Calculated properties

Crystal  Case  Theory  Remark  Distance of the departing oxygen atom from the attacked indium atom [Å]  d(In–N) between the attacked atom and the N from the molecule [Å]  Distance between the N of the molecule and the transferred H [Å]  Interatomic distance between the departing O and the migrating H [Å]
vitreous In$_2$O$_3$  reaction In-O + NH3 → In-NH2 + H-O of one molecule with one In-O bond, at one 2.15 Å bond picked for a low product, with the attacked In bonded to 6 O, and the leaving O to 4 In at angles of 95°, 103° and 124° to the bond, with the molecule beside it, before it reacts  r2SCAN+rVV10  a learned potential made the glass  2.27  2.17  1.03  2.51